First-principles data

wurtzite aluminium nitride, Si_Al–Ti_Al complex, charge +1, spin 1/2, about C1 symmetry, nucleus: Ti with 4 N at 1.95 to 2.06 Å, part of the defect and with the most spin | DD-PBE0 on HSE06 geometries (remark: transition-metal guests' couplings missed their lab check; the orbital term is left out, and may be large) | axial ⁴⁷Ti hyperfine coupling b (A∥ = a + 2b): 15.8 MHz
amorphous Ga-Zn mixed oxide with a molar Ga-to-Zn ratio of 1:2, O atom (neighbours Ga at 1.82 Å (which has 4 O), Ga at 1.89 Å (4 O), Ga at 1.91 Å (4 O); 2.5 Å from the defect) at an O vacancy (charge +2; the missing O was bonded to 2 Ga and 2 Zn; nearest metals Zn at 2.1 Å, Ga at 2.2 Å, Ga at 2.5 Å, Zn at 2.6 Å and Zn at 3.1 Å), 1 eV broadening, energy scale calibrated to ZnO's measured peak | LAK with a full core hole on r2SCAN geometries (remark: such values missed their lab check; a learned potential made the glass; includes a lasting rearrangement of the glass) | onset of the O K-edge absorption (where the cross-section reaches 0.25 Mb): 532.63 eV | centroid of the O K-edge absorption (over 528 to 548 eV): 539.01 eV | peak energy of the O K-edge absorption (1st of 2 peaks): 534.0 eV | peak energy of the O K-edge absorption (2nd of 2 peaks): 544.6 eV
wurtzite gallium mononitride, Os_Ga, in its lowest form at each charge | HSE (remark: not checked against measurements) | transition level above valence band (+1/0): 2.88 eV | pressure coefficient of the transition level's height above the valence band (+1/0): 1 meV/GPa | pressure coefficient of the transition level's depth below the conduction band (+1/0): 37 meV/GPa
Pd in place of one Si atom 2.3 Å below the Mo/Si-terminated tetragonal MoSi2(110) surface | RPBE on rescaled rev-vdW-DF2 geometries (remark: the same calculation in rev-vdW-DF2 missed its lab check on pure metals) | substitution energy (Pd taken from solid Pd, Si returned to solid Si): 2.09 eV | segregation energy (from the like site 4.5 Å deep, negative if this site is favored): -0.19 eV
the reactant complex of the gas-phase abstraction Rh(MeCp)(chd) + O → Rh(cyclo[CH2CHCHCHCHCH])(MeCp) + OH, triplet; chd: 1,3-cyclohexadiene | PW6B95-D3(BJ)//ωB97X-D3(BJ) (remark: not checked against measurements) | enthalpy at 298 K relative to the separated reactants: -176.1 kJ/mol
adsorbate-free Cu(111), N atom (bonded to 2 C and Zr; N-C 1.44 to 1.45 Å, N-Zr 2.05 Å) of intact adsorbed Zr(NMe2)4, coverage 0.67 per nm² | r2SCAN ΔSCF on r2SCAN+rVV10 geometries (remark: its lab check passed, but had no case like this) | core-level N 1s binding energy (from the Fermi level, calibrated to one measured line): 397.92 eV
am-InGaZnO₄ with a surface OH concentration of 6.9 per nm², N atom (bonded to 2 C and Hf, and to Ga of the surface) of intact adsorbed HfCp(NMe2)3, coverage 0.86 per nm² | r2SCAN ΔSCF on r2SCAN+rVV10 geometries (remark: not checked against measurements; one small patch, and a learned potential made the glass; the surface is metastable, as it has a lower form) | core-level N 1s binding-energy shift (relative to N bonded to 2 C and Hf in gaseous HfCp(NMe2)3, a mean over 3 such atoms): 0.40 eV | initial-state part of the N 1s shift (relative to N bonded to 2 C and Hf in gaseous HfCp(NMe2)3, a mean over 3 such atoms): 1.30 eV | final-state (screening) part of the N 1s shift (relative to N bonded to 2 C and Hf in gaseous HfCp(NMe2)3, a mean over 3 such atoms): -0.90 eV
ordered Ga₀.₂₅Al₀.₇₅P in P4̄3m, Ba_Al, an ordered alloy | r2SCAN with HSE06 band edges + a polaron self-interaction correction (remark: such peaks were too low in GaN; this method missed its lab check on levels) | emission peak if radiative (electron capture at charge 0): 0.92 eV
amorphous In-Ga-Zn oxide (In:Ga:Zn = 2:1:2), O atom (neighbours Ga at 1.84 Å (which has 4 O), Zn at 1.87 Å (3 O), Zn at 1.91 Å (4 O); 3.33 Å from the defect) at an O vacancy (charge 0; the missing O was bonded to 2 In and 1 Zn; nearest metals In at 1.9 Å, Zn at 2.3 Å, Zn at 2.6 Å, In at 2.7 Å and Zn at 3.2 Å), 1 eV broadening, energy scale calibrated to ZnO's measured peak | r2SCAN with a full core hole (remark: such values missed their lab check; a learned potential made the glass; it may ionize in a larger cell) | peak energy of the O K-edge absorption (5th of 5 peaks): 543.6 eV
surface reaction Cu(CH₃CH(CH₂)CH₃)(ad) → Cu(ad) + CH₃CH(CH₂)CH₃(ad) on Al/Cu-terminated η2-CuAl (001) in the b < c < a axis convention | optB88-vdW//rev-vdW-DF2 (remark: this method puts whole depositions too far uphill) | reaction energy (each species adsorbed separately): -0.06 eV
amorphous phase of In-Ga-Zn-O with 2:3:1 cation stoichiometry, O atom (bonded to 3 Ga; 3.64 Å from the defect) at interstitial H (charge -1; as a hydroxyl; nearest metals Zn at 2.3 Å, Zn at 2.4 Å, In at 2.6 Å, Ga at 2.6 Å and Ga at 2.7 Å) | LAK on r2SCAN geometries (remark: such values missed their lab check; a learned potential made the glass; metals trap two of the electrons, and in HSE06 such forms are almost never as stable as charge +1; includes a lasting rearrangement of the glass) | quadrupole coupling C_Q of ¹⁷O: 4.78 MHz
amorphous phase of In-Ga-Zn-O with 1:2:1 cation stoichiometry, In atom (bonded to 5 O and 1 H; to 6 O without the defect; 1.97 Å from the defect) at an O vacancy holding one H (charge +1; as H on metal; the missing O was bonded to 2 In, 1 Ga and 1 Zn; nearest metals Zn at 2.0 Å, In at 2.2 Å, In at 2.3 Å, Ga at 2.5 Å and In at 3.3 Å) | HSE06 on r2SCAN geometries (remark: such values missed their lab check, which had only other elements; a learned potential made the glass) | quadrupole coupling C_Q of ¹¹⁵In: 170 MHz